Mg5Cd5Y2 (space group Pmma, No. 51), 2:2 superlattice by vdW-DF2 => average DOS within approximately ±0.4 eV of the Fermi level 0.541 states/eV per atom
NiPtO4 (space group P-3m1, No. 164), 4:4 superlattice by HISS+SOC => computed bandgap 1.73 eV